Calculations on rock-salt lead(II) selenide (+1% biaxial strain parallel to (110)) with r²SCAN+rVV10 yield a lowest zone-center optical phonon frequency (negative if imaginary) of 24.57 1/cm. With PBEsol, we obtain for orthorhombic VW2CN2 (Amm2, #38) a lowest zone-center optical phonon frequency (negative if imaginary) of 139.2 1/cm, a total EPC strength λ of 0.348 and an average distance an electron travels between collisions at 300 K of 8.230 nm. With r²SCAN, we obtain for trigonal titanium nitride Ti6N (P-31m, #162) (+1% biaxial strain parallel to (0001)) a lowest zone-center optical phonon frequency (negative if imaginary) of 172.8 1/cm. With PBEsol, we obtain for hexagonal Zr-Ni-Hg compound ZrNi2Hg3 (P6/mmm, #191) (remark: doubtful: two programs disagree under PBEsol) a lowest zone-center optical phonon frequency (negative if imaginary) of -62.25 1/cm. Calculations on trigonal CaInGeH (P3m1, #156) with PET-MAD-S 1.6 (machine-learned potential) yield a lowest zone-center optical phonon frequency (negative if imaginary) of 118.3 1/cm. Calculations on orthorhombic Pt-Pd compound Pt5Pd (Cmmm, #65) with MACE-MPA-0 (machine-learned potential) yield a lowest zone-center optical phonon frequency (negative if imaginary) of 93.53 1/cm. Calculations on tetragonal nickel aluminum silicide NiAl4Si (P4/mmm, #123) (using the PtAl4Si cell parameters) with r²SCAN yield a lowest zone-center optical phonon frequency (negative if imaginary) of 150.9 1/cm. Calculations on InS (R-3m) with r²SCAN+rVV10 yield a lowest zone-center optical phonon frequency (negative if imaginary) of 47.80 1/cm, an orientation-averaged phonon thermal conductivity at 300 K of 10.59 W/(m·K), a lattice thermal conductivity perpendicular to the c axis at 300 K of 14.82 W/(m·K), a lattice thermal conductivity κL along c at 300 K of 2.131 W/(m·K) and an average κL at 300 K (isotopically pure) of 10.68 W/(m·K). With PBEsol, we obtain for trigonal sodium lithium beryllium antimonide NaLiBe2Sb2 (P-3m1, #164) ([11-20] axis strained by +3.6%, remaining dimensions unchanged) a lowest zone-center optical phonon frequency (negative if imaginary) of 44.40 1/cm. Calculations on cubic Nb-Co-Ag compound NbCo4Ag (F-43m, #216) with r²SCAN (remark: doubtful) yield a lowest zone-center optical phonon frequency (negative if imaginary) of -117.3 1/cm. Calculations on BiTeF (P63mc) with PET-MAD-S 1.6 (machine-learned potential) yield a lowest zone-center optical phonon frequency (negative if imaginary) of 12.16 1/cm. With MACE-MPA-0 (machine-learned potential), we obtain for Zr4SnPN2 (P-6m2) a lowest zone-center optical phonon frequency (negative if imaginary) of 80.23 1/cm. With LDA, we obtain for rhombohedral KHSe (R3m, #160) a lowest zone-center optical phonon frequency (negative if imaginary) of 103.4 1/cm. Calculations on hexagonal Ti-Ga-Sn compound Ti4GaSn (P-6m2, #187) with HSE06 yield a lowest zone-center optical phonon frequency (negative if imaginary) of 102.2 1/cm. With PBEsol, we obtain for tetragonal calcium gold silicide CaAuSi (P4/nmm, #129) a lowest zone-center optical phonon frequency (negative if imaginary) of 56.14 1/cm, a phonon contribution to the basal-plane electrical resistivity at 300 K of 39.16 μΩ-cm, a phonon-limited electrical resistivity ρc at 300 K of 79.48 μΩ-cm, a total EPC strength λ of 0.541 and an average distance an electron travels between collisions at 300 K of 3.856 nm. Calculations on orthorhombic Ni-Al compound Ni5Al (Cmmm, #65) (under uniaxial strain of -4.5% in the [001] direction) with HSE06 (remark: doubtful) yield a lowest zone-center optical phonon frequency (negative if imaginary) of -514.9 1/cm. With r²SCAN, we obtain for V5Pt (Cmmm) a lowest zone-center optical phonon frequency (negative if imaginary) of 134.2 1/cm. Calculations on chalcopyrite magnesium silicon phosphide (I-42d, #122) ([110] axis strained by +2%, remaining dimensions unchanged) with PBEsol yield a lowest zone-center optical phonon frequency (negative if imaginary) of 118.6 1/cm. Calculations on pyrite-type GeN2 with MACE-MPA-0 (machine-learned potential) yield a lowest zone-center optical phonon frequency (negative if imaginary) of 133.8 1/cm. With PBEsol, we obtain for rhombohedral ordered AlAs0.8Sb0.2 (R3m, #160) a lowest zone-center optical phonon frequency (negative if imaginary) of 42.61 1/cm. With PBEsol, we obtain for tetragonal V-Mn-Fe-Ru compound V2MnFeRu4 (I4/mmm, #139) a lowest zone-center optical phonon frequency (negative if imaginary) of 53.90 1/cm. With PET-OMAD-S (machine-learned potential), we obtain for tetragonal V-Mo compound V5Mo2 (I4/mmm, #139) (using the Ta5Mo2 cell parameters) a lowest zone-center optical phonon frequency (negative if imaginary) of 46.49 1/cm. With LDA, we obtain for orthorhombic silicon disulfide a lowest zone-center optical phonon frequency (negative if imaginary) of 80.73 1/cm. With r²SCAN, we obtain for Mg2Cd2HgTe5 (R3m) a lowest zone-center optical phonon frequency (negative if imaginary) of 18.60 1/cm.